Calculated properties

At the r2SCAN+rVV10 level, triclinic C28H26CuN4O6 (space group P-1) shows a J_s of 0.019 T.